Computed values

Compound & Space group & System & Theory & Remark & Result \\
\hline
B27 iron monoboride & - & (001)-oriented surface, film thickness 4.0 Å & PBEsol & - & surface energy per unit area 3.18 J/m^2 \\
CaZn4Pd & Cmmm & - & PBE & - & mass per unit volume 6.333 g/cm3; average distance from each atom to its closest neighbor 2.713 Å; lattice parameter along the a axis 5.340 Å; b 9.404 Å; c lattice constant 4.261 Å; mean bond length at the Pd site for 6-fold coordination 2.661 Å \\
WMo3N4 & P-3m1 & neutral W vacancy, 32-atom cell & RPBE & - & DOS near E_F (about ±0.4 eV) 0.383 states/eV per atom \\
Mg4I5Br3 & Cm & sheet, 2 layers & r2SCAN+D3(BJ) & - & cleavage energy E_cl 0.19 J/m^2 \\
HfZrTiGeO8 & I-4 & - & PBE & doubtful: it includes the strain energy of another functional's geometry & ΔE_mix vs. I-4 HfZrTi2O8 and I-4 HfZrGe2O8 -7.742 meV/atom \\
Ni2GaAs & Pmn21 & (100)-oriented surface, film thickness 5.1 Å & PBEsol & - & average distance from each atom to its closest neighbor 2.311 Å; slab thickness between the outermost nuclei 3.565 Å; smallest interatomic separation 2.294 Å \\
zincblende yttrium nitride & - & Va_{N}[0], supercell size: 32 atoms, chemical potential limit: Y-rich & SevenNet-0 (machine-learned potential) & - & energy of formation 0.34 eV \\
Ge3C & Cm & In_{Ge} (site 1 of 12), site fraction 1/36 & MACE-MPA-0 (machine-learned potential) & - & substitution energy 0.01 eV \\